{"formula": "Fe3As2", "sg": "P-3m1", "xc": "PBEsol+DMFT", "largest paramagnetic-state d-shell local moment at long times [μB]": 0.840, "max. d-shell μ_inst [μB]": 1.860, "quasiparticle mass renormalisation": 1.812}
{"formula": "nickel monoaluminide", "sg": "P6_3/mmc", "measured": "NiAl (Pm-3m): density 5.88 g/cm³", "xc": "r²SCAN", "calculated density [g/cm³]": 5.151, "avg. NN distance rNN [Å]": 2.412, "lattice parameter a [Å]": 3.575, "cell parameter along the c axis [Å]": 4.990, "mean distance between the aluminum site and the 6 closest atoms [Å]": 2.412}
{"formula": "Cu2HgGeS3Se", "sg": "Cm", "xc": "PET-MAD-S 1.6 (machine-learned potential)", "Voigt–Reuss–Hill shear modulus [GPa]": 26.22, "aggregate Young's modulus Y (VRH) [GPa]": 69.48, "polycrystalline Poisson's ratio ν (Hill average)": 0.325, "polycrystalline longitudinal sound velocity [km s⁻¹]": 4.185, "transverse acoustic velocity vT in polycrystalline form [km s⁻¹]": 2.132, "Debye temperature from elastic wave velocities [K]": 259.0}
{"formula": "NbAg4", "sg": "I4/m", "xc": "r2SCAN+SOC", "electronic density of states near the Fermi level (within about 0.4 eV) [states/eV per atom]": 0.770}
{"formula": "Li2HgSiS3Se", "sg": "Cm", "xc": "HSE06", "cell volume per atom [Å^3/atom]": 21}
{"formula": "Sc3YAl2N6", "sg": "P-3m1", "xc": "GGA-PBEsol", "elastic stiffness constant C44 [GPa]": 136.9, "polycrystalline Poisson's ratio ν (Hill average)": 0.232, "polycrystalline longitudinal sound velocity [km s⁻¹]": 9.236, "transverse acoustic velocity vT in polycrystalline form [km s⁻¹]": 5.458, "Debye temperature from elastic wave velocities [K]": 816.0}
{"formula": "CsCl-type YRh", "xc": "PET-OMAD-S (machine-learned potential)", "Voigt–Reuss–Hill shear modulus [GPa]": 31.32, "aggregate Young's modulus Y (VRH) [GPa]": 85.85, "elastic stiffness constant C11 [GPa]": 142.4, "elastic stiffness constant C12 [GPa]": 94.39, "elastic stiffness constant C44 [GPa]": 37.41, "polycrystalline Poisson's ratio ν (Hill average)": 0.370}
{"formula": "LaLuTa2O8", "sg": "C2", "xc": "MACE-MPA-0 (machine-learned potential)", "frequency of the lowest Γ-point optical mode (negative values denote imaginary frequencies) [cm^-1]": 86.75}
{"formula": "KNa2P", "sg": "Fm-3m", "xc": "LDA", "frequency of the lowest Γ-point optical mode (negative values denote imaginary frequencies) [cm^-1]": 134.6}
{"formula": "Ca4AsSbO", "sg": "I4mm", "case": "+1.6% biaxial strain in the (100) plane", "xc": "HSE06", "frequency of the lowest Γ-point optical mode (negative values denote imaginary frequencies) [cm^-1]": 86.82}
{"formula": "K2VBr3F", "sg": "Immm", "xc": "GGA-PBEsol", "remark": "not the ground state", "electronic density of states near the Fermi level (within about 0.2 eV) [states/eV per atom]": 0.345, "spin polarization near the Fermi level [%]": 100, "Voigt–Reuss–Hill shear modulus [GPa]": 10.34, "aggregate Young's modulus Y (VRH) [GPa]": 27.72, "highest spin magnetic moment among all atomic sites [μB]": 2.285, "polycrystalline Poisson's ratio ν (Hill average)": 0.340}
{"formula": "CsCuF5", "sg": "Immm", "xc": "HISS", "calculated band gap [eV]": 0.0}
{"formula": "CaSc2Au3", "sg": "P4/mmm", "xc": "GGA-PBEsol", "elastic stiffness constant C33 [GPa]": 140.9, "elastic stiffness constant C44 [GPa]": 35.08, "polycrystalline Poisson's ratio ν (Hill average)": 0.326, "polycrystalline longitudinal sound velocity [km s⁻¹]": 3.735, "transverse acoustic velocity vT in polycrystalline form [km s⁻¹]": 1.899, "Debye temperature from elastic wave velocities [K]": 232.8}
{"formula": "Ta2IrCo5", "sg": "Amm2", "xc": "r²SCAN", "lattice parameter a [Å]": 4.183, "lattice parameter b [Å]": 5.232, "cell parameter along the c axis [Å]": 8.985, "calculated density [g/cm³]": 14.34, "avg. NN distance rNN [Å]": 2.493}
{"formula": "ordered Mg0.5Cd0.5O", "sg": "R-3m", "xc": "MS2", "calculated band gap [eV]": 1.6}
{"formula": "Rb3CrO3F3", "sg": "R3", "xc": "r²SCAN", "electron effective mass [m_e]": 3.34}
{"formula": "ordered GeS0.2Se0.6Te0.2", "sg": "R3m", "xc": "GGA-PBEsol", "remark": "doubtful: it relaxed to a cell whose proportions differ from the given one's by over 8%", "calculated minimum direct band gap [eV]": 0.311}
{"formula": "Ga2SeS", "sg": "Cm", "xc": "r2SCAN0", "calculated band gap [eV]": 2.8}
{"formula": "TiNb2C2", "sg": "R-3m", "xc": "LDA", "electronic density of states near the Fermi level (within about 0.2 eV) [states/eV per atom]": 0.300}
{"formula": "Cu2CrBr6", "sg": "R-3", "xc": "rVV10", "remark": "without LO-TO splitting", "highest-frequency Γ mode without LO–TO splitting [cm^-1]": 251}
{"formula": "Sn7STe6", "sg": "R-3m", "xc": "revPBE0+SOC", "remark": "doubtful: the gap is so narrow that the bands may be crossed or inverted", "calculated minimum direct band gap [eV]": 0.117}
{"formula": "ordered Ba0.8Ca0.2Te", "sg": "I4/mmm", "xc": "GGA-PBEsol", "remark": "without LO-TO splitting", "highest-frequency Γ mode without LO–TO splitting [cm^-1]": 165}
{"formula": "BeCdSe2", "sg": "Cm", "case": "external pressure of 1 GPa", "xc": "GW (G₀W₀@HSE06)", "calculated band gap [eV]": 3.0}
{"formula": "Pt2CoAl3", "sg": "P4/mmm", "case": "+1.5% uniaxial strain parallel to [110]", "xc": "r²SCAN", "cell volume per atom [Å^3/atom]": 13}
{"formula": "Mg5NbO6", "sg": "C2/m", "xc": "GGA-PBEsol", "polycrystalline Poisson's ratio ν (Hill average)": 0.271, "polycrystalline longitudinal sound velocity [km s⁻¹]": 7.884, "transverse acoustic velocity vT in polycrystalline form [km s⁻¹]": 4.418, "Debye temperature from elastic wave velocities [K]": 684.4}
{"formula": "Ta4W", "sg": "R-3m", "case": "-3% uniaxial strain parallel to [11-20]", "xc": "r²SCAN", "remark": "without LO-TO splitting", "highest-frequency Γ mode without LO–TO splitting [cm^-1]": 179}
{"formula": "Ag3SO4F", "sg": "P-43m", "case": "-2% uniaxial strain along [110]", "xc": "HSE06", "remark": "without LO-TO splitting", "highest-frequency Γ mode without LO–TO splitting [cm^-1]": 1091}
{"formula": "Mg3Cu2In", "sg": "P4/mmm", "case": "biaxial ε∥ = -0.75%, (001) plane", "xc": "PET-MAD-S 1.6 (machine-learned potential)", "cell volume per atom [Å^3/atom]": 17}
{"formula": "Ir2SbAsSe2", "sg": "P2_1", "case": "-1.5% uniaxial strain parallel to [001]", "xc": "HSE06", "calculated minimum direct band gap [eV]": 2.101}
{"formula": "Sr2RuBO6", "sg": "Fm-3m", "xc": "BLYP+SOC", "remark": "not the ground state", "electronic density of states near the Fermi level (within about 0.2 eV) [states/eV per atom]": 0.437, "highest spin magnetic moment among all atomic sites [μB]": 1.070, "largest magnitude of the atomic orbital moment μL [μB]": 0.016}
{"formula": "dihafnium silicide", "sg": "I4/mcm", "xc": "r²SCAN", "cell volume per atom [Å^3/atom]": 19}
{"formula": "Ta6CN5", "sg": "P-31m", "xc": "PET-MAD-S 1.6 (machine-learned potential)", "remark": "without LO-TO splitting", "highest-frequency Γ mode without LO–TO splitting [cm^-1]": 694}